Computed values

Task: estimate the r2SCAN-D4/SMD//B3LYP-D4 result for Si nitride Si-N bond cleavage by HF₂⁻ (SiF₃-NHSiH₃ cluster, aqueous phase) (2 extra explicit H2O, [etchant] = 1 M, associative pathway) (remark: this method missed its lab check; in ωB97M-V/SMD it lies below a neighboring minimum, so is no barrier from that side).
Answer: Gibbs energy of the second transition state relative to the separated reactants (H transfer, 25 °C) -15.5 kJ/mol and Gibbs energy of the third transition state relative to the separated reactants (Si-O forms and H transfer, 25 °C) -8.5 kJ/mol

Task: estimate the ωB97M-V/C-PCM//B3LYP-D4 result for Ge(SiH₃)(OH)₂–SiH₃ + H2O (aqueous Ge–Si cleavage, SiGe cluster model) (model with 2 extra explicit waters, reacting directly in pure water without forming an adduct) (remark: this method missed its lab check; in ωB97M-V/SMD it lies below a neighboring minimum, so is no barrier from that side).
Answer: Gibbs energy of the second transition state relative to the separated reactants (2 H transfers, 25 °C) 157.9 kJ/mol

Task: estimate the ωB97M-V/SMD//B3LYP-D4 result for the aqueous cleavage of the Si-O bond of Si(CH=CH2)(CH3)2-OSiH3 (a cluster model of a silylated oxide or low-k film) by water (helped by H3PO4) (3 further explicit waters, etchant at 1 mol/L, associative path) (remark: this method missed its lab check; in ωB97M-V/SMD it lies below a neighboring minimum, so is no barrier from that side).
Answer: Gibbs energy of the second transition state relative to the separated reactants (Si-O breaks and 2 H transfers, 25 °C) 99.0 kJ/mol

Task: estimate the r2SCAN-D4/SMD//B3LYP-D4 result for the hydrolysis of the Si-Si bond in SiH₂(SiH₃)-SiH₃ (a cluster model of silicon) in aqueous solution (model with 6 extra explicit waters, reacting directly in pure water without forming an adduct) (remark: this method missed its lab check; in ωB97M-V/SMD it lies below a neighboring minimum, so is no barrier from that side).
Answer: Gibbs energy of the second transition state relative to the separated reactants (H transfer, 25 °C) 96.7 kJ/mol

Task: estimate the r2SCAN-D4/SMD//B3LYP-D4 result for the aqueous cleavage of the Si-O bond of Si(CH₂CH₂CF₃)(OH)₂-OSiH₃ (a cluster model of a low-k film or a silane's monolayer) by H₃PO₄ (3 extra explicit H2O, [etchant] = 1 M, associative pathway) (remark: this method missed its lab check; in ωB97M-V/SMD it lies below a neighboring minimum, so is no barrier from that side).
Answer: Gibbs energy of the second transition state relative to the separated reactants (Si-O breaks, 25 °C) 67.2 kJ/mol

Q: What does ωB97M-V/C-PCM//B3LYP-D4 give for the aqueous cleavage of the Si-N bond of Si(CH3)(NH2)2-NHSiH3 (a cluster model of SiCN) by HF with HCl (3 further explicit waters, etchant at 1 mol/L, its parts already together, associative path) (remark: this method missed its lab check; in ωB97M-V/SMD it lies below a neighboring minimum, so is no barrier from that side)?
A: The Gibbs energy of the second transition state relative to the separated reactants (2 H transfers, 25 °C) is -53.2 kJ/mol and the Gibbs energy of the third transition state relative to the separated reactants (H transfer, 25 °C) is -55.0 kJ/mol.

Task: estimate the DLPNO-CCSD(T)/CBS//B3LYP-D4 plus ωB97M-V/SMD solvation result for the aqueous cleavage of the Si-O bond of Si(CH3)F2-OSiH3 (a cluster model of a low-k organosilicate) by HF2⁻ (3 further explicit waters, etchant at 1 mol/L, associative path) (remark: this method missed its lab check; the vibrations don't confirm a saddle).
Answer: Gibbs energy of the second transition state relative to the separated reactants (H transfer, 25 °C) 42.7 kJ/mol and Gibbs energy of the third transition state relative to the separated reactants (Si-O breaks, 25 °C) 53.5 kJ/mol

Task: estimate the ωB97M-V/C-PCM//B3LYP-D4 result for the Y–O bond-breaking reaction between HF₂⁻ and Y(OH)₂(H₂O)-OSi(OH)₃ (yttrium silicate in the cluster approximation) under aqueous conditions (pathway with the entering group first bound to the metal, at 1 M etchant with 3 more explicit waters) (remark: this method missed its lab check; includes the metal's uptake of water; the metal may hold too few waters; forms with a further bridge, which can be much lower, were left out).
Answer: Gibbs energy of the second transition state relative to the separated reactants (Y-F forms, 25 °C) -123.8 kJ/mol and Gibbs energy of the third transition state relative to the separated reactants (Y-O breaks, 25 °C) -122.4 kJ/mol

Q: What does r2SCAN-D4/SMD//B3LYP-D4 give for the aqueous cleavage of the Ge-Ge bond of GeH2(GeH3)-GeH3 (a cluster model of germanium) by water (2 further explicit waters, in pure water, direct path with no adduct) (remark: this method missed its lab check; in ωB97M-V/SMD it lies below a neighboring minimum, so is no barrier from that side)?
A: The Gibbs energy of the second transition state relative to the separated reactants (2 H transfers, 25 °C) is 150.7 kJ/mol.

Task: estimate the r2SCAN-D4/SMD//B3LYP-D4 result for NH₃-promoted Si–N hydrolysis of the silicon nitride model cluster Si(NH₂)F₂-N(SiH₃)₂ in water (3 extra explicit H2O, [etchant] = 1 M, associative pathway) (remark: this method missed its lab check; in ωB97M-V/SMD it lies below a neighboring minimum, so is no barrier from that side).
Answer: Gibbs energy of the second transition state relative to the separated reactants (2 H transfers, 25 °C) 7.8 kJ/mol and Gibbs energy of the fifth transition state relative to the separated reactants (H transfer, 25 °C) -35.4 kJ/mol

Task: estimate the LC-ωPBE-D3(BJ)/SMD//B3LYP-D4 result for HF-mediated Si–N bond scission in the SiCN model cluster SiF₃-NHCH₃ in water (3 extra explicit H2O, [etchant] = 1 M, associative pathway) (remark: this method missed its lab check; in ωB97M-V/SMD it lies below a neighboring minimum, so is no barrier from that side).
Answer: Gibbs energy of the second transition state relative to the separated reactants (2 H transfers, 25 °C) -6.9 kJ/mol

Task: estimate the LC-ωPBE-D3(BJ)/SMD//B3LYP-D4 result for the aqueous cleavage of the Sn-O bond of Sn(OH)3-OIn(OH)2(H2O) (a cluster model of an oxide of In, Ga, Zn or Sn, such as IGZO or ITO) by HF with H3O⁺ (1 M pre-complexed etchant, +3 explicit H2O, new metal-ligand bond forms first) (remark: this method missed its lab check; in ωB97M-V/SMD it lies below a neighboring minimum, so is no barrier from that side; includes the metal's uptake of water; the metal may hold too few waters; forms with a further bridge, which can be much lower, were left out).
Answer: Gibbs energy of the second transition state relative to the separated reactants (2 H transfers, 25 °C) -129.6 kJ/mol

Q: What does PBE0-D3(BJ)/SMD//B3LYP-D4 give for Ge-H cleavage, GeH₂(GeH₃)-H cluster for Ge, OH⁻ with N(CH₃)₄⁺, aqueous (3 more waters included explicitly, 1 mol dm⁻³ etchant with its components already associated, proceeds directly with no adduct) (remark: this method missed its lab check; in ωB97M-V/SMD it lies below a neighboring minimum, so is no barrier from that side)?
A: The Gibbs energy of the second transition state relative to the separated reactants (H transfer, 25 °C) is 102.1 kJ/mol.

Q: What does r2SCAN-D4/SMD//B3LYP-D4 give for the aqueous Si(OH)₃-Ge(SiH₃)₃ + HF₂⁻ reaction (Si–Ge cleavage, SiGe cluster model) (3 extra explicit H2O, [etchant] = 1 M, associative pathway) (remark: this method missed its lab check; in ωB97M-V/SMD it lies below a neighboring minimum, so is no barrier from that side)?
A: The Gibbs energy of the second transition state relative to the separated reactants (Si-Ge breaks, 25 °C) is 16.0 kJ/mol.

Task: estimate the ωB97M-V/C-PCM//B3LYP-D4 result for the aqueous oxidation of the Si-C bond of SiF3-CH2SiH3 (a cluster model of SiC or SiCO) by H2O2 with F⁻ (3 further explicit waters, etchant at 1 mol/L, its parts already together, multistep oxidation) (remark: this method missed its lab check; in ωB97M-V/SMD it lies below a neighboring minimum, so is no barrier from that side).
Answer: Gibbs energy of the second transition state relative to the separated reactants (Si-O forms and 2 H transfers, 25 °C) 49.2 kJ/mol

Task: estimate the PBE0-D3(BJ)/SMD//B3LYP-D4 result for the aqueous cleavage of the Ti-O bond of Ti(OH)₃-OTi(OH)₃ (a cluster model of TiO₂) by oxalic acid (pathway with the entering group first bound to the metal, at 1 M etchant with 3 more explicit waters) (remark: this method missed its lab check; no saddle was found, so a constrained structure stands in for it; includes the metal's uptake of water; the metal may hold too few waters; forms with a further bridge, which can be much lower, were left out).
Answer: Gibbs energy of the second transition state relative to the separated reactants (Ti-O forms, 25 °C) 5.3 kJ/mol

Task: estimate the PBE0-D3(BJ)/SMD//B3LYP-D4 result for the aqueous cleavage of the Si-C bond of Si(OH)-CH2 at a corner of the cage Si4(CH2)6, whose other corners bear H (a cluster model of SiC) by acid hydrolysis with H3O⁺ (reactants plus 3 explicit H2O, etchant conc. 1 M, dissociative mechanism) (remark: this method missed its lab check; no saddle was found, so a constrained structure stands in for it; probably too high, as the hydronium must stay beside the bond).
Answer: Gibbs energy of the second transition state relative to the separated reactants (Si-O forms, 25 °C) 77.7 kJ/mol

Task: estimate the LC-ωPBE-D3(BJ)/SMD//B3LYP-D4 result for Si–Si bond cleavage in the silicon cluster model SiH₃-SiH₃ by OH⁻ in aqueous solution (no added explicit water, 1 mol L⁻¹ etchant, associative reaction path) (remark: this method missed its lab check; no saddle was found, so a constrained structure stands in for it; in ωB97M-V/SMD it lies below a neighboring minimum, so is no barrier from that side; with so few waters the separated reactants lie too high, so the etchant seems too reactive).
Answer: Gibbs energy of the second transition state relative to the separated reactants (Si-Si breaks, 25 °C) 4.8 kJ/mol